Computed values

DFT (LDA) gives a 2D sheet of RuNiCl6 (-0.5% biaxial strain in its plane) an energy difference ΔE with respect to the unstrained lattice of 0.367 meV atom⁻¹ and an average in-plane stress σ2D (+ tensile, − compressive) of -0.317 N/m. GFN1-xTB (tight binding) gives SnSiGe (space group Cm) (-0.8% biaxial strain in the (100) plane) an energy difference ΔE with respect to the unstrained lattice of 1.240 meV atom⁻¹ and a ⟨σ∥⟩ (tension positive) of -0.976 GPa. DFT-PBEsol predicts that CuAu-ordered Al0.5Ga0.5As (space group P-4m2) (-1.5% biaxial strain in the (110) plane) has an energy difference ΔE with respect to the unstrained lattice of 3.968 meV atom⁻¹ and a ⟨σ∥⟩ (tension positive) of -1.842 GPa. PET-OMat-S (machine-learned potential) gives ordered Cd0.2Zn0.8Se (space group I-4m2) (+1.6% uniaxial strain along [110], other dimensions held) an energy difference ΔE with respect to the unstrained lattice of 1.463 meV atom⁻¹ and a uniaxial stress σ (positive in tension) of 1.160 GPa.